Calculated properties

We ran HSE06 on r²SCAN geometries on the IDB*-type inversion domain boundary on the (10-10) plane of ZnO (space group P6_3mc) (under 3% compressive strain along the plane's normal, counting the work against that constant stress, repeated every 30 Å) (remark: not checked against measurements; a shift away from the gap comes only from the repetition) and found that its computed band gap narrowing is -0.009 eV, its valence band edge relative to the perfect crystal's is 0.004 eV and its conduction band edge relative to the perfect crystal's is 0.014 eV.
We ran HSE06 on r²SCAN geometries on the (0001) I2 intrinsic stacking fault in AlN (space group P6_3mc) (repeated every 50 Å) and found that its computed band gap narrowing is 0.538 eV, its valence band edge relative to the perfect crystal's is 0.051 eV, its conduction band edge relative to the perfect crystal's is -0.487 eV and its computed band gap without the fault is 5.596 eV.